First-principles data

1. F/W(110) with 28.3 F atoms nm⁻² adsorbed on the originally clean surface, reaction HF(g) → F(surface) + 1/2 H2(g), 0.85 nm² cell: RPBE//r2SCAN+rVV10 (remark: r2SCAN+rVV10 missed its lab check; a rebuilt layer, which a real surface needn't reach) coverage-averaged reaction energy, 0 → this coverage -0.50 eV
2. bromine-modified amorphous HfO2 in which 6.7 out of 6.7 OH per nm² have been substituted by Br, reaction OH(surface) + 1/2 Br2(g) → Br(surface) + 1/2 O2(g) + 1/2 H2(g), 1.20 nm² cell: r2SCAN+rVV10 (remark: not checked against measurements; a rebuilt layer, which a real surface needn't reach; one patch of a glass that a learned potential made) coverage-averaged reaction energy, 0 → this coverage 1.86 eV
3. (0001)-oriented α-quartz SiO2 taken from a bare surface of siloxane bridges to a loading of 4.9 adsorbed HCl per nm², reaction HCl(g) → HCl(surface, split or whole), 1.44 nm² cell: r2SCAN+rVV10 (remark: not checked against measurements; a rebuilt layer, which a real surface needn't reach) coverage-averaged reaction energy, 0 → this coverage -0.80 eV, average reaction energy from 3.5 per nm² to this coverage -0.93 eV
4. S/Cu(111) with 4.6 S atoms nm⁻² adsorbed on the originally clean surface, reaction S(g) → S(surface), 0.66 nm² cell: rev-vdW-DF2//r2SCAN+rVV10 (remark: r2SCAN+rVV10 missed its lab check) coverage-averaged reaction energy, 0 → this coverage -4.44 eV
5. Cl/Ir(111) with 15.7 Cl atoms nm⁻² adsorbed on the originally clean surface, reaction Cl(g) → Cl(surface), 0.76 nm² cell: rev-vdW-DF2//r2SCAN+rVV10 (remark: r2SCAN+rVV10 missed its lab check; a rebuilt layer, which a real surface needn't reach) coverage-averaged reaction energy, 0 → this coverage -2.48 eV
6. initially bare Si(100), with buckled dimers (p(2×2)), after adsorbing 6.8 HF per nm², reaction HF(g) → HF(surface, split or whole), 1.18 nm² cell: r2SCAN+rVV10 (remark: this method missed its lab check on metals; a rebuilt layer, which a real surface needn't reach) coverage-averaged reaction energy, 0 → this coverage -2.40 eV, average reaction energy from 5.1 per nm² to this coverage -1.49 eV
7. Br/Al(111) with 7.3 Br atoms nm⁻² adsorbed on the originally clean surface, reaction HBr(g) → Br(surface) + 1/2 H2(g), 0.83 nm² cell: r2SCAN+rVV10 (remark: this method missed its lab check; a rebuilt layer, which a real surface needn't reach) coverage-averaged reaction energy, 0 → this coverage -1.38 eV
8. Cl-substituted 4H-SiC(0001):OH (initially one OH per top-layer Si, 6.1 OH nm⁻² replaced), reaction OH(surface) + HCl(g) → Cl(surface) + H2O(g), 0.98 nm² cell: rev-vdW-DF2//r2SCAN+rVV10 (remark: r2SCAN+rVV10 missed its lab check on metals; on the hexagonally stacked one of this polytype's two terraces; the starting surface has a lower form) coverage-averaged reaction energy, 0 → this coverage 0.44 eV, average reaction energy from 3.1 per nm² to this coverage 0.49 eV
9. S-substituted monoclinic ZrO2(-111) (10.5 O/nm² replaced, initially bare surface), reaction O(surface) + H2S(g) → S(surface) + H2O(g), 1.33 nm² cell: r2SCAN+rVV10 (remark: not checked against measurements; a rebuilt layer, which a real surface needn't reach) coverage-averaged reaction energy, 0 → this coverage 0.47 eV, average reaction energy from 6.8 per nm² to this coverage 0.88 eV
10. Si0.5Ge0.5(100), with OH on each dimer's Si and H on its Ge, on alternate sides of the row, after replacing 3.3 OH per nm² by F, reaction OH(surface) + 1/2 F2(g) → F(surface) + 1/2 O2(g) + 1/2 H2(g), 1.23 nm² cell: r2SCAN+rVV10 (remark: this method missed its lab check on metals; one random arrangement of the alloy) coverage-averaged reaction energy, 0 → this coverage -0.73 eV
11. originally adsorbate-free (101) facet of anatase TiO2 after an uptake of 7.8 HBr per nm², reaction HBr(g) → HBr(surface, split or whole), 1.16 nm² cell: rev-vdW-DF2//r2SCAN+rVV10 (remark: not checked against measurements; a rebuilt layer, which a real surface needn't reach) coverage-averaged reaction energy, 0 → this coverage -0.84 eV, average reaction energy from 5.2 per nm² to this coverage -0.26 eV
12. rearranged fluorinated wurtzite ZnO(10-10) with surface F, after 4.5 O/nm² are each replaced by 2 F, reaction O(surface) + F2(g) → 2 F(surface) + 1/2 O2(g), 1.34 nm² cell: HSE06//r2SCAN+rVV10 (remark: not checked against measurements; a rebuilt layer, which a real surface needn't reach) coverage-averaged reaction energy, 0 → this coverage -4.32 eV